r2SCAN ΔSCF on r2SCAN+rVV10 geometries gives a C atom (in CH2O2; bonded to H and 2 O, and to C of the surface) of reacted HCOOH (turned into C2H5O2 (with CH3 from the slab, on Si)) on (101) surface of α-cristobalite SiO2 bearing 2.4 trimethylsiloxy and 2.4 OH groups per square nanometer (adsorption density 0.61 nm⁻²) (remark: its lab check passed, but had no case like this; one of several forms of this termination; other products may be lower) a binding energy Eb of the carbon 1s level with respect to the vacuum level of the surface without adsorbates (calibrated to one measured line) of 292.91 eV.